{"formula": "strontium-doped Hf0.5Zr0.5O2, antipolar orthorhombic phase (Pbca), 3.12% of cation sites doped, 1.56% of oxygen sites vacant as compensation", "case": "clamped to the polar phase's (111) plane at +3% biaxial strain, in its own lowest orientation, one quasi-random Zr16Hf15SrO63 cell", "xc": "r²SCAN+rVV10", "Bader charge of Sr (average) [e]": 1.61, "Bader charge of Hf (average) [e]": 2.73, "Bader charge of Zr (average) [e]": 2.69, "Bader charge of O (average) [e]": -1.36}